DFT results

crystal & symmetry & case & theory & remark & computed bandgap [eV] & expt. \\
\hline
orthorhombic RbCaBr$_2$I & No. 51 & fixed CsCaBr$_2$I cell & HSE06@PBE & - & 4.38 & - \\
rhombohedral potassium niobate & No. 160 & - & DFT-PBE & - & 2.46 & - \\
orthorhombic Ni$_2$AlAs & No. 26 & +2% biaxial strain parallel to (100) & DFT-PBEsol & - & 0.00 & - \\
tetragonal HgSnSTe & No. 123 & under an applied pressure of 4 GPa & SCAN & - & 0.00 & - \\
orthorhombic titanium orthosilicate & No. 65 & - & HSE03 & - & 2.43 & - \\
Sb4STe5 & Pm & - & PBEsol+D3(BJ) & doubtful: the gap is so narrow that the bands may be crossed or inverted & 0.14 & - \\
rhombohedral Sn$_2$WSiO$_8$ & No. 160 & - & WC & - & 1.84 & - \\
tetragonal CaAl$_2$ZrO$_6$ & No. 123 & fixed PbAl$_2$ZrO$_6$ cell & DFT-PBEsol & - & 1.72 & - \\
orthorhombic Sn$_2$CSi$_5$ & No. 35 & - & PBE0 & doubtful: the k-points may have missed a band edge, or a crossing of bands & 0.42 & - \\
rhombohedral ordered Si$_{0.5}$Ge$_{0.5}$ & No. 160 & - & GW (G₀W₀@PBE) & - & 0.89 & Si0.5Ge0.5 (alloy, amorphous): optical gap = 1.43 eV (film, hydrogenated a-Si,Ge:H, about 50 at.% Ge, magnetron sputtered, Tauc plot) \\
hexagonal iron monophosphide & No. 194 & - & WC & - & 0.00 & - \\
orthorhombic HCrSe$_2$ & No. 63 & - & DFT-PBEsol & - & 0.00 & - \\